DFT results

wurtzite AlN with As on 8.33% of the anion sites, stress-free, Al48N44As4 cell, lowest unconstrained path found for polarization reversal in 48 formula units
functional: r²SCAN+rVV10
remark: not checked against measurements
switching barrier: 84.0 meV per formula unit